Formula & Space group & Functional & Remark & ΔE (vs. P212121 phase) [meV per atom] \\
\hline
Ag2Se & Pnma & LDA & doubtful: it includes the strain energy of another functional's geometry & 7.66 \\